DFT results

- V_Ga–3H near the a-Al₂O₃/a-InGaZnO₄ interface, a-InGaZnO₄ side of interface 1, d = 2.2 Å: HSE06 hybrid DFT (remark: one site in one model; an unsure charge correction; the passivant doesn't stay bonded at the defect; the defect moves or rebonds away from this site; its depth differs with its charge; includes a wider rearrangement of the stack; not checked against measurements) EB (bound if positive) relative to 3 separate interstitial H atoms at 4.7 Å in a-InGaZnO₄, for EF = E_CBM(a-InGaZnO₄) 1.29 eV